| compound | space group | case | functional | remark | result |
|---|---|---|---|---|---|
| monoclinic BiCuO2 | P21/m | (0 0 1) face, slab: large | the study of adsorption in HSE06+D4 (starting from r2SCAN's structures) | - | adsorption energy of CO by HSE06+D4 -0.23 eV |
| orthorhombic BiRh3Te2 | Cmcm | - | r2SCAN+rVV10 | - | formation energy -0.31 eV/atom |
| rhombohedral LiMoIn26P26 | R3m | - | r2SCAN+rVV10 | - | shear modulus 32 GPa; Young's modulus 83 GPa |
| CsIn2GaTh3Te3 | Immm | - | HSE06 | - | calculated band gap 0.00 eV |
| tetragonal NiGa2 | I4/mmm | compare: mixture | BEEF-vdW against the same mixture relaxed again | - | energy in BEEF-vdW above the mixture of its competing phases 13 meV per atom |
| tetragonal MgHgS2 | I-42d | - | HSE06 | - | calculated least direct gap 2.30 eV; calculated band gap with spin-orbit coupling 2.29 eV |
| dilithium tungstate-II | - | - | r2SCAN | - | electron self-trapping energy 0.87 eV; depth of the self-trapped electron's level 2.05 eV; depth of the level of an electron self-trapped on W 2.05 eV |
| tetragonal CaBe2N2 | I4/mcm | - | r2SCANh | - | volume 10.6 Å³/atom |
| trigonal PbMgTeO6 | P-31c | - | HSE06 | - | calculated band gap 2.93 eV |
| cubic Ti3WCo2O | Fd-3m | (1 0 0) face | r2SCAN | - | surface energy 2.85 J/m2 |
| Tl2ThTe3 | C2/m | (001) surface, another cut | r2SCAN+rVV10 | may be polar | surface energy 0.62 J/m2 |
| cubic VIn15P16 | I-43m | - | r2SCAN+rVV10 | - | bulk modulus 72 GPa |
| tetragonal CuGaGeTe4 | I-4 | - | r2SCAN+rVV10 | - | shear modulus 22 GPa; Young's modulus 56 GPa |
| Pr2NiSn6 | Cmmm | - | r2SCAN | - | bulk modulus 65 GPa |
| tetragonal Be2GeSiP4 | I-42m | (0 0 1) face | r2SCAN+rVV10 | may be polar | surface energy 1.75 J/m2 |
| monoclinic Cs2MgS3 | C2/m | - | r2SCAN+rVV10 | - | density 3.49 g/cm³; energy above competing phases 56 meV/atom; cohesive energy 3.40 eV/atom |